Simulation summary

formula & symmetry & system & method & remark & result \\
\hline
alpha-Al2O3 & - & Ga_Al–Cu_i center, charge 0, spin 1/2, about C3 symmetry, nucleus: Cu with 1 Ga at 2.10 Å, 6 O at 2.12 to 2.17 Å and 1 Al at 2.28 Å, part of the defect, 2.1 Å from the atom with the most spin & hybrid DFT (HSE06) & transition-metal guests' couplings missed their lab check; this charge is never the stable one; much of the isotropic part may be the PAW potential's error; the orbital term is left out, and may be large & ⁶³Cu isotropic hyperfine constant 957 MHz \\
cubic Y2O3 & Ia-3, No. 206 & Cu_Y, charge +2, spin 1, on the Y site with 6 O at a mean 2.28 Å, about C1 symmetry, nucleus: Cu with 4 O at 1.85 to 1.90 Å, part of the defect, 3.05 Å from the atom with the most spin & hybrid DFT (HSE06) & transition-metal guests' couplings missed their lab check; a lower, rearranged state exists & ⁶³Cu isotropic hyperfine constant -5.92 MHz; anisotropic part (A∥ − A_iso)/2 of the ⁶³Cu hyperfine interaction 3.51 MHz \\
quartz (SiO2) & P3_221, No. 154 & Mg_Si–Cu_i center, charge +2, spin 3/2, about C1 symmetry, nucleus: Cu with 3 O at 1.85 to 1.94 Å, part of the defect, 3.95 Å from the atom with the most spin & PBEsol on HSE06 geometries & transition-metal guests' couplings missed their lab check; much of the isotropic part may be the PAW potential's error; the orbital term is left out, and may be large & ⁶³Cu isotropic hyperfine constant -28.7 MHz \\